Simulation summary

Formula	Symmetry	Functional	Remark	Density of states within about 0.2 eV of the Fermi energy [states/eV per atom]
SrSi₂ (strontium disilicide)	P6/mmm, #191	DFT-PBEsol	doubtful	0.544